{"compound": "Al4TiO8", "space_group": "C2/m", "method": "hybrid DFT (HSE06)", "average distance d_avg from Al to the 4 nearest atoms [Å]": 1.826}
{"compound": "monoclinic Al1 As4 Ca3 Ga1", "space_group": "C2, No. 5", "method": "DFT (r2SCAN)", "average distance d_avg from Al to the 4 nearest atoms [Å]": 2.467, "average distance d_avg from Ga to the 4 nearest atoms [Å]": 2.485}
{"compound": "orthorhombic Al2 As1 Ga2 P1 Sb2", "space_group": "Amm2, No. 38", "method": "DFT (r2SCAN)", "average distance d_avg from Al to the 4 nearest atoms [Å]": 2.542}
{"compound": "SrAl2Ga2S7", "space_group": "P-1", "method": "hybrid DFT (HSE06)", "average distance d_avg from Al to the 4 nearest atoms [Å]": 2.256}